First-principles data

When Al$_9$Nb$_2$Ti(100) (C2/m) (d$_{slab}$ = 13.6 Å) is calculated with r2SCAN+rVV10, the work function is 4.4 eV.
We ran PET-MAD-S 1.6 (machine-learned potential) on a tin-on-indium substitution (site 1 of 2) in AlGa$_2$In$_2$As$_5$ (Cm) (1/6 substitution) and found that its substitution energy is 0.6 eV.
When Si$_2$CGe (R3m) is calculated with GGA-PBE, the formation energy is 0.4 eV per atom.
When a zinc-on-silver substitution (site 2 of 3) in dyscrasite (Ag$_3$Sb) (Pmm2) (8.33% Zn doping, -0.5% biaxial strain in the (001) plane) is calculated with GGA-PBEsol, the density of states within about 0.4 eV of the Fermi level is 0.294 states/eV per atom.
We ran GGA-PBEsol on the (10-10) surface of NiAs-type NiTe (P63/mmc) (6.9 Å film) and found that its calculated band gap is 0.0 eV.
When a lithium-on-palladium substitution (site 3 of 3) in Ni$_2$Pd$_4$Ge$_3$ (Amm2) (12.5% Li doping) is calculated with r²SCAN, the density of states within about 0.4 eV of the Fermi level is 0.237 states/eV per atom.
When an isolated sheet of PtTiSe$_2$Te$_2$ (Cm) (3-layer) is calculated with r²SCAN (remark: doubtful), the electron affinity is 4.8 eV.
When Be6P2BiAs (Fmm2) is calculated with GGA-PBE (remark: doubtful: the cell and its end members may not have kept one structure), the energy of mixing from Be3PAs and Be3PBi in the Pmm2 structure is 5.809 meV/atom.
When a fluorine-on-oxygen substitution in rock-salt nickel(II) oxide (1/16 substitution) is calculated with revPBE (remark: doubtful: the cells may be in different spin or electronic states, so their differences needn't come from the stated change), the density of states within about 0.4 eV of the Fermi level is 0.525 states/eV per atom, the spin polarisation near the Fermi level is -17.14 %, the net spin moment of the cell is 28.16 μB and the largest spin moment on one atom is 1.467 μB.
We ran GGA-PBE on F substituting for O in MgZnO2 (R-3m) (1 in 14) (remark: doubtful: it includes the strain energy of another functional's geometry) and found that its substitution energy is 0.9 eV.
When the (010) facet of Na$_2$SeO$_4$ (sodium selenate) (Fddd) (d$_{slab}$ = 5.2 Å) is calculated with MACE-MPA-0+D3(BJ) (machine-learned potential), the surface energy is 0.5 J/m².
When LuLaO$_2$Cl$_2$ (Imma) is calculated with RPBE, the volume is 19 Å³ per atom.
We ran PBE+D3(BJ) on an isolated sheet of Bi$_2$Sb$_2$Se$_3$Te$_3$ (Cm) (2-layer) and found that its mean distance to the nearest neighbour is 2.921 Å, its height between the outermost atoms is 17.21 Å and its mean spacing of the layers is 9.843 Å.
When the (11$\bar{2}$0) facet of CsAsF$_6$ (cesium hexafluoroarsenate) (R$\bar{3}$) (d$_{slab}$ = 11.1 Å) is calculated with HSE06@PBE, the calculated band gap is 8.2 eV.
When Mo$_2$Nb(100) (Fmmm) (d$_{slab}$ = 4.8 Å) is calculated with LDA, the work function is 4.2 eV.
When AlInN$_2$(100) (Pmn2$_1$) (d$_{slab}$ = 9.9 Å) is calculated with WC, the ionization potential is 5.6 eV.